harmonic transition-state theory on RPBE//rev-vdW-DF2 gives the reaction SiClF2* → SiClF* + F* on Mo/Si-terminated tetragonal MoSi2(110) a log10 of the reverse rate coefficient in s⁻¹ per surface site at 300 °C, for unit coverages of the reacting species of 11.9.